DFT results

Within MACE-MPA-0 (machine-learned potential), Ca4SnTe5 (I4/mmm, no. 139) is found to have an E_f of -1.40 eV/atom.
Within PET-OMat-S (machine-learned potential), Pb6S3SeTe2 (C2/m, no. 12) is found to have a bulk modulus B of 46 GPa.
PdFeOTe (P4/nmm, no. 129) (-1.5% uniaxial strain along [110]) was studied in optB88-vdW+U, where its density of states N(E) averaged over approximately EF ± 0.2 eV equals 0.424 states/eV per atom, its spin polarization near EF equals 0.08 % and its largest single-site spin moment (m_max) equals 3.841 μB.
Within MGGAC, KNaTeBr6 (P312) (+0.5% uniaxial strain along [11-20]) is found to have a calculated minimum direct band gap of 3.130 eV.
Within DFT (PBEsol), LaSe2 (Immm) is found to have an E_f of -1.69 eV/atom.
Within PET-OMAD-S (machine-learned potential), HfTiN2S (I4mm) is found to have a lowest Γ-point phonon frequency excluding acoustic modes (imaginary reported as negative) of 58.89 cm-1.
Within DFT (PBEsol), Pt5GaP (P4/mmm, no. 123) is found to have an atomic volume of 14.9 A^3/atom.
Within TM, Hf6N2O (P-31m) is found to have a density of states N(E) averaged over approximately EF ± 0.2 eV of 0.670 states/eV per atom.
ordered Cd0.25Zn0.75S0.75Se0.25 (R3m, no. 160) was studied in r2SCAN meta-GGA (remark: without LO-TO splitting), where its highest-frequency Γ mode without LO–TO splitting equals 338 cm-1.
GeSi2 (Imma, no. 74) (at 6 GPa) was studied in r2SCAN meta-GGA, where its a equals 3.821 angstrom, its unit-cell parameter b equals 11.46 angstrom, its lattice parameter c equals 5.401 angstrom, its density equals 3.617 g/cm³, its average nearest-neighbor distance equals 2.324 angstrom and its minimum distance from Ge to its nearest neighbors equals 2.354 angstrom.
Within PET-OMat-S (machine-learned potential), MgCdGe2BiAs3 (P1, no. 1) is found to have a bulk modulus B of 44 GPa.
Ba4AsBr2Cl3 (Imm2, no. 44) was studied in AM05, where its reciprocal of the direction-averaged inverse hole effective mass equals 0.784 m₀ and its maximum phonon frequency at Γ (simulation cell) equals 164.1 cm-1.
Ag2CuGaF6 (C2/m, no. 12) was studied in r2SCAN meta-GGA, where its atomic volume equals 13.5 A^3/atom.
LiThNS (R-3m, no. 166) (on the lattice of LiThNSe) was studied in HSE06 hybrid DFT, where its calculated E_gap equals 2.78 eV.
In5N4P (R3m) was studied in HSE06 hybrid DFT, where its calculated E_gap equals 0.00 eV.
TiPd2 (I4/mmm, no. 139) (-1% uniaxial strain along [001]) was studied in MEAM (force field), where its lowest Γ-point phonon frequency excluding acoustic modes (imaginary reported as negative) equals 163.8 cm-1.
MgCd2S3 (Immm, no. 71) was studied in r2SCAN meta-GGA, where its bulk modulus B equals 82 GPa.
Within r2SCAN meta-GGA, NaInSe2 (P-3m1) (-1% biaxial strain in the (0001) plane) is found to have an a of 3.940 angstrom, a lattice parameter c of 7.092 angstrom, a density of 5.150 g/cm³, an average nearest-neighbor distance of 2.826 angstrom, a minimum distance from In to its nearest neighbors of 2.763 angstrom and a d_max from In to its first coordination shell of 2.763 angstrom.
Within TASK, AlBN2 (Pm, no. 6) (at 10 GPa) is found to have a calculated minimum direct band gap of 4.232 eV.
ZrAg2In4 (P4/mmm, no. 123) was studied in PET-MAD-S 1.6 (machine-learned potential), where its atomic volume equals 22.0 A^3/atom.
Within DFT (PBEsol), SiCO4 (P1, no. 1) is found to have a bulk modulus B of 68 GPa.
Within MACE-MPA-0 (machine-learned potential), BeCu2SnTe4 (I-4, no. 82) (-0.8% uniaxial strain along [100]) (remark: without LO-TO splitting) is found to have a highest-frequency Γ mode without LO–TO splitting of 438 cm-1.
Within r²SCAN+D3(BJ)-ATM, Zr2WN (P63/mmc) is found to have a calculated E_gap of 0.00 eV.
Within r2SCAN meta-GGA, GaNbO4 (I-4, no. 82) (on the lattice of GaVO4) is found to have a low-frequency dielectric constant of 4.9.